Formula  Case  Method  Remark  Electron affinity χ [eV]
SnSe  2D slab, fixed PbSe cell  HSE06  -  3.43
ordered In0.75Ga0.25Se  2D slab, uniaxial ΔL/L_0 = +4.8% along the in-plane direction orthogonal to a shortest lattice vector  PBE  -  4.76
WS2  2D slab  PBEsol  -  3.76
GeBi2Te4  sheet, +2% uniaxial strain along a shortest lattice vector, other dimensions held  PBEsol  doubtful  4.53